Calculated properties

crystal; symmetry; theory; remark; ΔH_mix relative to In4SeS3 (Pm) and In4TeS3 (Pm) [meV per atom]
monoclinic ordered InTe0.125Se0.125S0.75; Cm; WC; doubtful: it includes the strain energy of another functional's geometry; 3.135